Task: estimate the HSE06 result for the indium scandium oxide In₃ScO₆ [R3̄, rhombohedral].
Answer: calculated band gap 3.42 eV